Computed values

compound	space group	case	theory	remark	IP [eV]
Hf2N2ClBr	R3m	sheet, 2 layers	PBE	doubtful	6.11
Bi$_2$Sb$_2$SeTe$_5$	Pm	two-dimensional crystal, 1 monolayer	rev-vdW-DF2	doubtful	5.32